Simulation summary

With PBE0-D3(BJ)/SMD//B3LYP-D4, we obtain for the solution-phase oxidation by HO₂⁻ of the Ge–Si linkage in Ge(SiH₃)F₂–SiH₃ (a cluster mimicking SiGe, with water as solvent) (multistep oxidation in 1 M etchant with 3 extra explicit solvent waters) (remark: this method missed its lab check; no saddle was found, so a constrained structure stands in for it) a Gibbs free energy change at 25 °C from the separated reactants to transition state 1 (Ge-O bond-forming step) of 27.7 kJ mol⁻¹. With PBE0-D3(BJ)/SMD//B3LYP-D4, we obtain for HF₂⁻ attack on Si(GeH₃)₂F–H (molecular model of SiGe) in water with rupture of the Si–H bond (explicit solvation by 3 further H2O, 1 mol dm⁻³ etchant, by an associative mechanism) (remark: this method missed its lab check; no saddle was found, so a constrained structure stands in for it) a ΔG‡(TS1) vs. separated reactants (Si–F formation + H transfer, 25 °C) of 30.4 kJ mol⁻¹. Calculations on the wet-etch step in which H₂SO₄ in water breaks the Si-O bond of the SiO₂ cluster model Si(OH)₃-OSiH₃ (3 extra explicit H2O, [preassociated etchant] = 1 M, associative mechanism) with ωB97M-V/C-PCM//B3LYP-D4 (remark: this method missed its lab check; in ωB97M-V/SMD it lies below a neighboring minimum, so is no barrier from that side) yield a relative Gibbs free energy of TS1 (Si-O bond forming and 2 H transfers, 25 °C, separated reactants set to zero) of 49.0 kJ mol⁻¹. With PBE0-D3(BJ)/SMD//B3LYP-D4, we obtain for H₂SO₄-assisted hydrolysis of the Si–N bond in the silicon nitride cluster model Si(OH)₃-NHSiH₃ in aqueous solution (3 extra explicit H2O, [preassociated etchant] = 1 M, associative mechanism) (remark: this method missed its lab check; in ωB97M-V/SMD it lies below a neighboring minimum, so is no barrier from that side) a Gibbs free energy change at 25 °C from the separated reactants to transition state 1 (Si-O bond-forming step) of 24.7 kJ mol⁻¹.